Calculated properties

crystal  system  method  remark  result
gas-phase ion-pair formation e⁻ + In(MeCp)Me2 → InMe2⁺ + MeCp⁻ + e⁻  -  PBE0-D3(BJ)//ωB97X-D3(BJ)  not checked against measurements  0 K thermochemical threshold energy 6.69 eV
α-cristobalite SiO2(101) with 4.9 single silanols per nm²  etch step (*O)3Si(OCH3) + HF(g) + H2O(g) → (*O)2SiF(OCH3) + *OH + H2O(g) (HF breaking the Si-O back bond, with H2O as the proton's relay), 1.63 nm² cell  rev-vdW-DF2//r²SCAN+rVV10  not checked against measurements; a better way to the gas may need less; the product is barely a minimum  E_des of the gaseous product 0.54 eV
interstitial C at the Σ9 (221)[11̄0] symmetric tilt grain boundary in CsCl-type RuAl  solute in its most stable interstitial site, area per solute 0.80 nm²  r²SCAN  not checked against measurements  solute segregation energy from a bulk interstitial position in RuAl (negative for binding) -0.97 eV
CHCHCHCHC adsorbed on Si-terminated ZrSi2(021) (axes c < a < b)  -  rev-vdW-DF2  -  minimum adsorbate–surface C–Si distance 1.86 Å; minimum adsorbate–surface C–Zr distance 2.47 Å; minimum adsorbate–surface H–Zr distance 2.23 Å; largest C-C bond length inside the adsorbate 1.45 Å; longest C–H bond in the adsorbed species 1.12 Å